Mg segregated to the coincidence interface between Cu(001) and TiN(001) (solute replacing Cu, d = 1.3 Å from the interface plane, solute density 1/0.83 nm⁻², coincidence cell 13:9, twist 33.7°, ε(TiN) = 1.5%, 1.5%) was studied in r2SCAN (remark: not checked against measurements; an idealized interface, with no sites tried inside the TiN), where its segregation energy relative to a substitutional site in bulk Cu (negative = favorable segregation) equals -0.49 eV. Within rev-vdW-DF2, CH3N(CH3)CH2CHNCH3 on the Al-terminated (10-11) surface of Ni2Al3 (remark: this method missed its lab check on binding energies) is found to have a free energy of adsorption with harmonic vibrational contributions at 200 °C and 10 Pa of -1.47 eV, a free energy of adsorption with harmonic vibrational contributions at 300 °C and 10 Pa of -1.15 eV and a free energy of adsorption with harmonic vibrational contributions at 400 °C and 10 Pa of -0.84 eV. Dissolved W in Ru2Al3 (I4/mmm) (rich limits set by the pure elements or spontaneous vacancies, ignoring other compounds) was studied in optB86b-vdW on r²SCAN geometries (remark: the same calculation in r2SCAN missed its lab check; this route is in doubt), where its activation energy for Ru-vacancy-mediated diffusion at equilibrium under Ru-rich conditions, referenced to the most stable site equals 7.79 eV and its Al-rich equilibrium activation enthalpy of diffusion via V_Ru, with its most stable site as the zero of energy equals 3.59 eV. Within DD-r²SCAN, the Mg_Si-C_Si complex in β-Si3N4 (P6_3/m, no. 176) (ground-state structure at each charge state q) (remark: the supercell may bias an open shell's anisotropy; not checked against measurements) is found to have a lowest principal value of the defect elastic dipole, q = -1, Fermi energy at the valence-band maximum (expansion positive) of -0.3 eV, an intermediate principal value of the elastic dipole tensor (positive = expansive) for charge state -1, Fermi level at the VBM of 2.0 eV and a highest elastic dipole principal value for the defect with charge -1, Fermi level at the top of the valence band (expansion positive) of 22.0 eV. the reaction Ni(Me-amd)2* → Ni(CH3NC(CH3)NCH2)(Me-amd)* + H* on Ni/Si-terminated NiSi(111) precovered with 2.6 Si per nm² (1.54 nm² cell, Me-amd: N,N'-dimethylacetamidinate) was studied in harmonic transition-state theory on RPBE//rev-vdW-DF2 (remark: the surface itself rearranges; the saddle has no imaginary mode on a rigid slab; DFT didn't follow the whole path; may be too fast, as any rise to the separated fragments isn't counted), where its log10 of the rate constant of the forward reaction in s⁻¹ at 200 °C equals -12.2, its log10 of the rate constant of the forward reaction in s⁻¹ at 300 °C equals -7.8 and its log10 of the rate constant of the forward reaction in s⁻¹ at 400 °C equals -4.6. the splitting of surface-bound NiCl2 into adsorbed NiCl and one chlorine adatom on the silicon-terminated (111) face of NiSi2 precovered with 6.1 iodine atoms per square nanometer (supercell area of 1.15 nm²) was studied in r²SCAN+rVV10//rev-vdW-DF2 (remark: the same calculation in rev-vdW-DF2 missed its lab check on clean surfaces' barriers; any barrier to entering the layer is left out; further bonds break past the saddle), where its saddle-point energy with respect to the gaseous reactant equals -2.67 eV. Within r²SCAN+rVV10, wurtzite AlN co-doped with Zn (4.17% of cation sites) and Sn (4.17% of cation sites) (σ = 0, Al44Zn2Sn2N48 SQS (one configuration), homogeneous P reversal, wurtzite → h-BN-like → inverted wurtzite) (remark: this method missed its lab check; real films switch at far lower fields) is found to have an E_c,int from the path's maximum slope, forward direction of 31.6 MV/cm and an ideal coercive field from the steepest point of the switching energy profile, backward of 32.0 MV/cm. Within HSE06 on r²SCAN geometries, an In atom (bonded to 6 O at 2.09 to 2.51 Å) in amorphous oxide of In and Zn in the atomic ratio 1:1 (defect-free, melt-quenched sample 5) (remark: such values missed their lab check, which had only other elements; a learned potential made the glass) is found to have a ¹¹⁵In nuclear quadrupole coupling constant (C_Q) of 256 MHz. a shorted capacitor of polar (Pca21) HfO2 (001) between RhAl(110) electrodes (8 cation planes thick, CsCl-type RhAl strained to fit the film, abrupt single-domain model, polarization counted from cubic fluorite, polarized from bottom to top, with one O moved from the film's outermost layer into the electrode at the bottom interface, one per 79 Å², neutral cell, planes counted from the interface that the polarization points away from) was studied in r²SCAN+rVV10 (remark: not checked against measurements; an electrode reconstructed), where its Fermi-level-referenced band shift from the defect at cation plane 7 equals -0.04 eV and its Fermi-level-referenced band shift from the defect at cation plane 8 equals -0.01 eV. Se_O in monoclinic Ga2O3 (charge +1, spin 1/2, on the O site with 3 Ga at a mean 1.91 Å, about C1 symmetry, nucleus: Ga with 5 O at 1.92 to 2.14 Å and 1 Se at 2.40 Å, 2.4 Å from the atom with the most spin) was studied in PBEsol on HSE06 geometries (remark: this charge is never the stable one), where its ⁶⁹Ga quadrupolar coupling constant C_Q equals -13.8 MHz and its atomic spin population (Voronoi partitioning) equals 0.002 electrons. Within r²SCAN ΔSCF on r²SCAN+rVV10 geometries, a Br atom (bonded to 2 Zr of the surface) of reacted SiBr4 (split into Br3Si (on O and Zr) and Br (on Zr)) on clean (-111) face of ZrO2 in the monoclinic phase (adsorbate coverage of 0.75 per nm²) (remark: not checked against measurements; other products may be lower) is found to have a Br 3d5/2 BE shift (reference: Br attached to Si in SiBr4 vapor) of -3.15 eV, an initial-state term of ΔE_B(Br 3d5/2) relative to Br attached to Si in SiBr4 gas of -1.70 eV and a Br 3d5/2 BE shift due to final-state effects, referenced to Br bound to Si in SiBr4 vapor of -1.45 eV. Within r²SCAN ΔSCF on r²SCAN+rVV10 geometries, a C atom (in C2H6Al; bonded to 3 H and Al) of reacted AlHMe2 (split into C2H6Al (on Si and Ti) and H (on Si and Ti)) on clean C54-TiSi2(001) (adsorbate coverage of 0.64 per nm²) (remark: not checked against measurements; the thin slab distorts; the surface is metastable, as it has a lower form; other products may be lower) is found to have a core-level C 1s binding-energy shift (relative to C bonded to 3 H and Al in gaseous AlHMe2, after adding the adsorbate-free surface's work function) of -1.74 eV, an initial-state part of the C 1s shift (relative to C bonded to 3 H and Al in gaseous AlHMe2, after adding the adsorbate-free surface's work function) of 0.79 eV and a final-state (screening) part of the C 1s shift (relative to C bonded to 3 H and Al in gaseous AlHMe2, after adding the adsorbate-free surface's work function) of -2.53 eV. The O_i-B_Si complex in 4H-SiC (4H polytype, charge -1, Cs symmetry, local vibrational mode: the 3rd highest of 5) was studied in RPBE at r²SCAN's lattice (remark: may lie within the host's longitudinal optical band), where its wave number within the harmonic approximation equals 967 cm-1. the overall reaction 5 MoF6(g) + 13 SiH3CH3(g) → Mo5Si3(s) + 10 SiF3CH3(g) + 18 H2(g) + 3 CH4(g) was studied in ωB97M-V with measured sublimation enthalpies and rev-vdW-DF2's formation energy of the solid (remark: this method missed its lab check), where its ΔH_298K for the reaction equals -49.99 eV. Within r2SCAN, the P_N-Mn_Ga complex in alpha-GaN (charge +2, C3v symmetry, local vibrational mode: the 2nd highest of 2, 2-fold degenerate, in a phonon gap) (remark: its lab check passed, but had no case like this) is found to have a wave number within the harmonic approximation of 420 cm-1. the gas-phase dissociation ScH(iPr)2⁺ → Sc(iPr)2⁺ (rearranged) + H was studied in ωB97M-V//ωB97X-D3(BJ) (remark: not checked against measurements), where its reaction energy for dissociation at 0 K equals 1.04 eV. An In atom (neighbours O at 2.11, 2.12, 2.13, 2.21 and 2.21 Å; nearest metal In at 3.21 Å; 4.72 Å from the defect) at an O vacancy holding one H (charge 0; as H on metal; the missing O was bonded to 4 In; nearest metals In at 1.9 Å, In at 2.0 Å, In at 2.5 Å, In at 2.9 Å and In at 4.1 Å) in amorphous In-Ga-Zn oxide (In:Ga:Zn = 10:1:1) was studied in r2SCAN (remark: a learned potential made the glass; it may ionize in a larger cell; this form is never the stable one in HSE06), where its atomic s spin population ρ_s in the PAW sphere equals 0.002 electrons, its p spin population ρ_p inside the atom's PAW sphere equals 0.001 electrons and its net spin of d character in the atom's projector augmented-wave sphere equals 0.001 electrons. Within r2SCAN, an O atom (bonded to 1 In and 2 Ga; 3.51 Å from the defect) at an O vacancy (charge +2; the missing O was bonded to 1 Ga and 2 Zn; nearest metals Zn at 2.4 Å, Zn at 2.5 Å, Ga at 3.0 Å, Zn at 3.1 Å and Ga at 3.3 Å) in amorphous In-Ga-Zn oxide (In:Ga:Zn = 1:1:2) (remark: not checked against measurements; a learned potential made the glass; without the cell's charged background, about 0.2 eV higher per unit of positive charge; with the core hole its sign may differ) is found to have an initial-state contribution to the O 1s binding energy shift from the average over O atoms in the defect-free film of 0.85 eV and an initial-state O 1s core-level binding energy shift relative to the same atom in the defect-free structure of 0.33 eV. The Si_Hf-F_O complex in HfSiO4 (I4_1/amd, no. 141) (charge 0, C1 symmetry, atom: the defect's F, with 1 Si and 1 Hf as neighbours) was studied in r2SCAN, where its largest principal self-force constant with all other atoms frozen equals 30.8 eV/Å², its middle eigenvalue of the on-site force-constant matrix with all other atoms held fixed equals 6.32 eV/Å² and its minimum principal value of the onsite force-constant tensor Φ_ii (all other atoms clamped) equals 3.27 eV/Å². Within HSE06-D3(BJ)//r²SCAN+rVV10 with a ωB97M-V cluster correction, the reaction O-H* + SiCl4 + NH3 → O-SiCl3* + NH3·HCl (first ligand exchange) on OH-terminated α-cristobalite SiO2(101) with 4.9 OH nm⁻² as single silanols (cell area 1.63 nm²) (remark: not checked against measurements) is found to have a pre-reaction co-adsorption energy of both molecules, negative if bound of -1.17 eV and a reaction energy from isolated reactants to adsorbed products (before desorption) of -2.22 eV. Within HSE06 on r²SCAN geometries, Si-doped MgZnO2 (Pmc2₁), 12.5% Si_Zn, 2.6×10²¹ cm⁻³ (ordered alloy, charge-neutral dopants repeated periodically, cell at the pristine-host r2SCAN lattice, dopant site symmetry m (Cs), spin-orbit omitted) (remark: not checked against measurements; the host is distorted throughout the cell; the conduction band edge is ill-defined) is found to have a shift with doping of the lowest-lying state of the split conduction band minimum (CBM) of -1.592 eV, a spectral weight of the lowest level of the split conduction band edge of 47 %, a conduction band edge shift ΔE_c on doping (second-lowest split level) of 1.314 eV and a spectral weight of the second-lowest level of the split conduction band edge of 42 %. Within ωB97M-V/SMD//B3LYP-D4, the aqueous cleavage of the Si-O bond of Si(OSiH3)(OH)2-OH (a cluster model of SiO2) by OH⁻ (associative pathway, 3 additional explicit waters, etchant concentration 1 mol/L) (remark: this method missed its lab check) is found to have a free energy of activation ΔG_act (25 °C, max. rise from reactants or any prior minimum) of 53.9 kJ mol⁻¹, a log₁₀(k_TST/s⁻¹) per bond (25 °C, [etchant] = 1 M) of 3.3 and a log10 k_Eyring (second order, per bond, k in L mol⁻¹ s⁻¹, dilute limit, 25 °C) of 6.2. aqueous ClO⁻ oxidation of the corner Si(OH)-Si bond on an H-terminated Si10 cage representing Si(111) (one-step oxidation pathway at c_etchant = 1 M, model with 3 additional explicit H₂O) was studied in r²SCAN-D4/SMD//B3LYP-D4 (remark: this method missed its lab check; only the oxidant's O transfer was searched, and its Cl transfer may be much faster), where its free energy of activation ΔG_act (25 °C, max. rise from reactants or any prior minimum) equals 35.4 kJ mol⁻¹ and its log₁₀(k_TST/s⁻¹) per bond (25 °C, [etchant] = 1 M) equals 6.6. the reaction SiH2OC(CH3)(CHC(CH3)(O))* → acac* + SiH2* on Pt(111) (acac: acetylacetonate) was studied in r²SCAN+rVV10//rev-vdW-DF2 (remark: the same calculation in rev-vdW-DF2 missed its lab check), where its forward activation barrier from the adsorbed reactant equals 0.87 eV. Within r²SCAN with HSE06 band edges + a polaron self-interaction correction, P_i in ordered AlSb0.125As0.875 (F-43m, no. 216) (ordered alloy, under the most favorable growth conditions for the defect, Δμ_P = -0.95 eV relative to the elemental phase) (remark: a lower state may be missing; not checked against measurements) is found to have an energy of formation for net charge 0 with the electron chemical potential at the VBM of 3.88 eV and a formation energy with the Fermi level at midgap of 3.88 eV. I abstraction by adsorbed Al(N(CH3)2)2 from CuI* to form Al(N(CH3)2)2I* and Cu* over θ phase CuAl2(101) terminated by Al and Cu was studied in rev-vdW-DF2 (remark: this method puts whole depositions too far uphill), where its ΔE_r (each adsorbed species calculated separately) equals -0.32 eV. ZrO2, polar orthorhombic Pca21 structure, O sublattice 3.12% vacant with no charge compensation ((001) thin film, ε_biaxial = -2%, Zr32O62 supercell, coherent switching via Pbcm with oxygen passing through the cation layers) was studied in PBEsol (remark: the same calculation in r2SCAN+rVV10 missed its lab check; real films switch at far lower fields), where its E_c,int from the path's maximum slope, forward direction equals 15.8 MV/cm and its ideal coercive field from the steepest point of the switching energy profile, backward equals 15.6 MV/cm. Within B3LYP-D4/C-PCM, the first transition state in the aqueous cleavage of the Si-Si bond of Si(SiH3)(OH)2-SiH3 (a cluster model of silicon) by HF2⁻ (2 further explicit waters, etchant at 1 mol/L, associative path; at this point: Si-F forms and 2 H transfers) is found to have an internuclear distance of the scissile Si–Si bond to the leaving group of 2.340 Å, a modulus of the imaginary frequency ω_i of 52 cm-1, an incipient Si–F bond length of 2.446 Å and an attack angle relative to the bond to the leaving group of 72 °. Within PBEsol, a single In atom adsorbed at the B step edge (triangular microfacet) of Ir(111) (remark: the same calculation in r2SCAN+rVV10 missed its lab check on barriers) is found to have an energy barrier for adatom hops across the upper terrace of 0.077 eV, an E_d for hopping along the lower side of the step edge of 0.326 eV, a downhill hopping barrier across the step, from the upper edge of 0.175 eV and an additional step-edge barrier for hopping down, taken as descent saddle energy minus terrace saddle energy of 0.024 eV. Within HSE06, Pb on In's site in InAl3P4 (P-43m) (an ordered alloy) (remark: spin-orbit coupling matters here, and is left out; a lower state may be missing; the host's gap may be too narrow; this method missed its lab check) is found to have a trap level E_t − E_v (+1/0) of 1.81 eV, a donor ionization energy (+1/0) of 0.59 eV, an acceptor ionization energy (0/-1) of 2.22 eV and a trap depth E_c − E_t (0/-1) of 0.19 eV. the rearranged hydroxylated hexagonal La2O3(0001) surface with OH groups, after substitution of Br for 5.0 OH per nm² (1.20 nm² supercell) was studied in r²SCAN+rVV10 (remark: a rebuilt layer, which a real surface needn't reach), where its no. of broken back bonds (whole cell) equals 2. Within r²SCAN ΔSCF, an added Si atom (bonded to 2 O at 1.66 to 1.78 Å and 2 Ti at 2.50 to 2.54 Å; 2.0 Å into the orthorhombic Hf0.5Zr0.5O2 from the electrode's outer plane that the polarization points towards) at Si on Hf's site (2.0 Å into the orthorhombic Hf0.5Zr0.5O2 from the electrode's outer plane that the polarization points towards) in a stack of orthorhombic Hf0.5Zr0.5O2 capacitor with TiN(111) electrodes and an excess of 5.6 oxygen atoms per nm² (remark: atoms' shifts narrowly missed their lab check; one small model of the interface; the oxide has a head-to-head domain wall; includes a wider rearrangement of the stack; atoms move off their sites; the oxide's binding energies are probably too high) is found to have a Si 2p BE (vs. E_F, calibrated to one measured line) of 100.13 eV.